Simulation summary

## a-Si3N4 with an areal density of 4.3 per nm² for NH2 and 4.3 per nm² for NH, AsH3 adsorbed, simulation cell cross-section 1.16 nm²
transition-state theory on rev-vdW-DF2//r2SCAN+rVV10 results
remark: not checked against measurements; one patch of a glass that a learned potential made; the slab has a lower form
Arrhenius parameter E_a of molecular desorption at 250 °C: 0.21 eV
log10[k_des,mol (s⁻¹)] at 150 °C: 12.4
log10[k_des,mol (s⁻¹)] at 250 °C: 12.9

## amorphous SiO2 with 4.1×10¹⁴ OH/cm², MoCl5 adsorbed on a full inhibitor layer of acetic acid (bound by AcOH + OH* → C2H3O2* + H2O; 3.4 per nm²), simulation cell cross-section 1.45 nm²
transition-state theory on optB88-vdW//r2SCAN+rVV10 results
remark: not checked against measurements; one patch of a glass that a learned potential made; the slab has a lower form; with estimated vibrations
Arrhenius parameter E_a of molecular desorption at 400 °C: 1.16 eV
log10[k_des,mol (s⁻¹)] at 250 °C: 6.4
log10[k_des,mol (s⁻¹)] at 400 °C: 8.9
log10[k_des,mol (s⁻¹)] at 550 °C: 10.5

## Ru(0001) (clean surface), (cyclopentadienyl)tris(dimethylamido)hafnium adsorbed on a full inhibitor layer of methanethiol (bound by MeSH → CH3S* + ½ H2; 6.3 per nm²), less one molecule per cell,, simulation cell cross-section 1.57 nm²
transition-state theory on optB88-vdW//r2SCAN+rVV10 results
remark: not checked against measurements; with estimated vibrations
Arrhenius parameter E_a of molecular desorption at 250 °C: 0.77 eV
log10[k_des,mol (s⁻¹)] at 150 °C: 9.9
log10[k_des,mol (s⁻¹)] at 250 °C: 11.7
log10[k_des,mol (s⁻¹)] at 350 °C: 12.9